formula & space group & theory & result \\
\hline
orthorhombic Ca$_5$YGe$_3$ & No. 66 & r²SCAN & B$_0$ 42 GPa \\
triclinic TaSb$_3$O$_{10}$ & No. 1 & r²SCAN & mean atomic volume 11.7 Å3/atom \\